Calculated properties

We ran MACE-MPA-0+D3(BJ) (machine-learned potential) on InAlP2 (P3m1) and found that its cell volume per atom is 22.9 Å3/atom.
When alpha-rhombohedral boron (-2.4% biaxial strain parallel to (10-10)) is calculated with r2SCAN, the hole effective mass m_h* harmonically averaged over directions is 0.255 m0. As measured, unstrained B (β-rhombohedral, R-3m) has a hole mass of 1.8 m_e.